| crystal | space group | system | theory | remark | result |
|---|---|---|---|---|---|
| hydroxylated monoclinic ZrO2(001), with 7.5 bridging OH per nm², after replacing 3.7 OH per nm² by Br | - | reaction OH(surface) + HBr(g) → Br(surface) + H2O(g), 1.07 nm² slab cell | (RPA+rSE)@PBEsol//r2SCAN+rVV10 | not checked against measurements; rSE may overbind here | average reaction energy from zero to this coverage 0.05 eV |
| surface step MoCl_ads → Mo_ads + Cl_ads on Mo3Si(110) (Si-terminated) with 5.9 O per nm² preadsorbed | - | slab cell with a surface area of 1.35 nm² | harmonic transition-state theory on rev-vdW-DF2 | this method missed its lab check on clean surfaces' barriers; the layer rearranges into a higher form than its reference, and a lower one may exist; the barrier may be too high, as the path starts above the reactants' lowest state | log10 of the reverse rate constant in s⁻¹ at 300 °C, per site at unit coverages 8.9 |
| ditungsten nitride | I4_1/amd, #141 | free-standing (100) slab, 0.43 nm thick,, conduction along [001] at 300 K, 2 atomic planes thick | PBEsol on rescaled r2SCAN geometries | not checked against measurements | ballistic conductance per width G/W at -0.2 eV relative to the Fermi level 5.74 G₀/nm; ballistic conductance per width G/W at -0.1 eV relative to the Fermi level 5.55 G₀/nm; ballistic conductance per width G/W at +0.1 eV relative to the Fermi level 4.35 G₀/nm; ballistic conductance per width G/W at +0.2 eV relative to the Fermi level 3.55 G₀/nm |
| Nb4N3 | I4/mmm, #139 | nickel interstitial defect (Ni_{i}) | RPBE on r2SCAN geometries | not checked against measurements | dissolution energy of Ni, referenced to bulk Ni 2.03 eV |
| substrate-free ZrO2 film with a thickness of 6 cation layers, cut parallel to the (100) plane of the polar Pca21 crystal | - | polar axis c, bare 1×2 supercell (51 Å²), 1 Y_Zr and 1 H_i in the second cation layer | PBEsol on r2SCAN+rVV10 geometries | the same calculation in r2SCAN+rVV10 missed its lab check; the doped film is only metastable; includes a move of the H to the surface; the doped film is only metastable with the dopants in the middle | ΔE_seg of Y from the middle of the slab (favorable if < 0) -0.970 eV per Y |
| gaseous EtSH | - | name: ethanethiol | binary-encounter-Bethe (BEB) theory on G0W0 levels//ωB97X-D3(BJ) | not checked against measurements | Maxwell-averaged electron ionisation rate coefficient ⟨σv⟩ at Te = 2 eV 3.1e-16 m³/s; Maxwell-averaged electron ionisation rate coefficient ⟨σv⟩ at Te = 3 eV 2.4e-15 m³/s; Maxwell-averaged electron ionisation rate coefficient ⟨σv⟩ at Te = 5 eV 1.5e-14 m³/s; Maxwell-averaged electron ionisation rate coefficient ⟨σv⟩ at Te = 10 eV 7.5e-14 m³/s |
| reaction AlH3(N(CH3)3)* → AlH2(N(CH3)3)* + H* on Al-terminated γ-TiAl(110) precovered with 8.8 Cl per nm² | - | slab cell with a surface area of 1.37 nm² | RPBE//rev-vdW-DF2 | the layer has a lower arrangement that the search missed; the surface itself rearranges; counts from the reactant's rearranged layer; the search may have missed a lower arrangement of the layer; may include a further rebuilding of the surface; the layer is metastable; no saddle, as the path falls straight to the products | energy of the highest point on the proposed path relative to the gas-phase reactant -0.33 eV |
| C-type yttrium oxide | - | germanium–zirconium defect pair (GeY–ZrY), charge +1, spin 1/2, on the Y site with 6 O at a mean 2.28 Å and the Y site with 6 O at a mean 2.28 Å, about C1 symmetry, nucleus: Zr with 6 O at 2.00 to 2.21 Å, part of the defect, 3.87 Å from the atom with the most spin | r2SCAN on HSE06 geometries | this charge is never the stable one | ⁹¹Zr quadrupole coupling constant CQ -42.7 MHz; spin density integrated over the atom's Voronoi cell 0.006 electrons |
| Ti on S's site in free-standing monolayer 2H-WS2 | - | - | HSE | a charge is only barely stable; such values missed their lab check | (0/−) level relative to the valence band maximum 2.22 eV; (0/−) level's depth below the conduction band minimum 0.14 eV; vacuum-aligned ε(0/-1) -3.90 eV |
| wurtzite gallium nitride | - | titanium interstitial defect (Ti_{i}), charge +4, atom: Ga with 4 N at 1.83 to 2.25 Å, 1 Ti at 2.58 Å and 1 Ga at 2.64 Å, 2.6 Å from the defect | HSE06 ΔSCF on r2SCAN geometries | such values missed their lab check, which had only other elements | EB(Ga 2p) − EB(Ga 2p, perfect crystal) 2.42 eV |
| Al7BN8 | Cm, #8 | substitutional rhenium on the aluminum site (ReAl), atomically ordered alloy, substitution at the 4b Wyckoff site, 4 neighbouring N atoms, average site–N distance 1.90 Å | DD-RSH-CAM | - | minimum Re–N interatomic distance in charge state -2 2.05 Å; displacement of Re from the lattice site in charge state -2 0.46 Å; minimum Re–N interatomic distance in charge state -3 2.06 Å; displacement of Re from the lattice site in charge state -3 0.49 Å |
| near-interface Si dangling bond with two Si and one Ge back-bonds in the HfO2/SiO2/Si-strained Si0.75Ge0.25(001) stack | - | 0.4 Å into the Si0.75Ge0.25 from interface 1, the upper (001) face of Si0.75Ge0.25 against SiO2, total charge 0, reaction: Si-H + H2O → Si-OH + H2 | RPBE | one path at one site in one model; more than one step, with one saddle converged; the products have a lower arrangement; not checked against measurements | Ea,rev 1.27 eV |
| initially clean Cu2O(111) with 9.7 adsorbed HCl molecules per nm² | - | reaction HCl(g) → HCl(surface, split or whole), 1.24 nm² slab cell | RPA@PBEsol//r2SCAN+rVV10 | not checked against measurements; a rebuilt layer, which a real surface needn't reach | average reaction energy from zero to this coverage -1.29 eV |
| the third transition state in the aqueous cleavage of the Si-O bond of Si(OH)2F-OSiH3 (a cluster model of SiO2) by HF2⁻ | - | 4 further explicit waters, etchant at 1 mol/L, associative path; at this point: Si-O breaks | B3LYP-D4/C-PCM | - | length of the Si–O bond to the leaving group 2.201 Å; magnitude of the imaginary wavenumber 140 1/cm |
| amorphous oxide of In and Zn in the atomic ratio 1:3 | - | O atom (neighbours Zn at 1.96 Å (which has 4 O), Zn at 2.00 Å (5 O), In at 2.10 Å (5 O), In at 2.47 Å (6 O)), non-defective cell, melt-quench realization 7, spectrum broadened by 1 eV, photon energies calibrated using the experimental ZnO peak | r2SCAN with half a core hole | not checked against measurements; a learned potential made the glass | σ_peak (O K-edge absorption, 1st of 3 peaks) 1.11 Mb; cross section at the 2nd of 3 maxima in the O K-edge NEXAFS 1.12 Mb; O K-edge absorption cross section at the 3rd of 3 peaks 0.51 Mb |
| defect complex of N_O and H near the interface of amorphous Al2O3 on amorphous InGaZnO4 | - | distance from interface 1 into the amorphous InGaZnO4: 6.5 Å | r²SCAN | one site in one model; shallow levels aren't counted; the passivant doesn't stay bonded at the defect; includes a wider rearrangement of the stack; a more oxidized form may be more stable; its depth differs with its charge | thermodynamically stable charge state with EF at the valence band maximum of amorphous InGaZnO4 6 e; q at EF = E_CBM of amorphous InGaZnO4 0.00 e |
| surface decomposition of CNH* to CN* + H* on the Al termination of NiAl(100) | - | - | optB88-vdW//rev-vdW-DF2 | the same calculation in rev-vdW-DF2 missed its lab check | activation energy from the adsorbed reactant 1.59 eV |
| Nb3Al | Pm-3n | free-standing 0.77 nm diameter [111] nanowire, 24 atoms per repeat, as Al6Nb18, 300 K, current along the wire | PBEsol on rescaled r2SCAN geometries | not checked against measurements; functionals differ widely on its moments; very sensitive to the Fermi level | ballistic conductance at E − EF = -0.2 eV 5.06 G₀; ballistic conductance at E − EF = -0.1 eV 6.05 G₀; ballistic conductance at E − EF = +0.1 eV 2.35 G₀; ballistic conductance at E − EF = +0.2 eV 1.64 G₀ |
| vanadium nitride | P-6m2, #187 | substitutional rhenium on the vanadium site (Re_{V}) | optB86b-vdW on r2SCAN geometries | not checked against measurements | solution energy of Re relative to bulk Re and bulk V 2.10 eV |
| Hf0.5Zr0.5O2:Ba (Pca2₁, 3.12% cation-site substitution, 1.56% of O sites vacant for charge balance) | - | lattice-matched to the polar phase's (001) plane under +3% biaxial strain, own minimum-energy orientation, cation disorder from a single Zr16Hf15BaO63 SQS | HSE06 on r2SCAN+rVV10 geometries | not checked against measurements | film energy relative to the polar orthorhombic phase (Pca2_1) film -24.6 meV per formula unit |
| the reaction CH2N* → HCN* + H* on Al-terminated θ-CuAl2(001) precovered with 8.2 N per nm² | - | 1.46 nm² cell | harmonic transition-state theory on r2SCAN+rVV10//rev-vdW-DF2 | the same calculation in rev-vdW-DF2 missed its lab check on clean surfaces' barriers; the surface itself rearranges; the layer rearranges into a higher form than its reference, and a lower one may exist; the layer has a lower arrangement that the search missed; the search may have missed a lower arrangement of the layer; may include a further rebuilding of the surface | log10 k_fwd (s⁻¹) at 200 °C 4.4; log10 k_fwd (s⁻¹) at 300 °C 6.0; log10 k_fwd (s⁻¹) at 400 °C 7.0 |
| rhombohedral aluminum fluoride | - | substitutional bromine on the fluorine site (BrF) | G0W0 from r2SCAN + r2SCAN relaxation energies | an unsure finite-size correction; the host's gap may be too narrow; not converged with the cell's size; not checked against measurements | (2+/+) level relative to the valence band maximum 3.49 eV |
| bare Mo(110) | - | band of the symmetric Ru-C stretch of CH bonded to two C and Ru (mixed with the symmetric Mo-Ru stretch of Ru bonded to five C and four Mo; one mode per cell) at the reacting site after the step RuCp2 → Ru(C5H5)* + C5H5*, 1.1 nm² cell | r2SCAN+rVV10 | not checked against measurements; the product may have lower forms | out-of-plane IR intensity per cell 0.2 km/mol |
| diffusion of the pair of substitutional Cl and a vacancy on Ru sites in bulk CsCl-type RuAl | - | - | r²SCAN | not checked against measurements | migration energy barrier 2.29 eV |